We ran PET-OMat-S (machine-learned potential) on LaMgNi2Ga2 (space group P-3m1) and found that its cell volume per atom is 18.3 Å3/atom.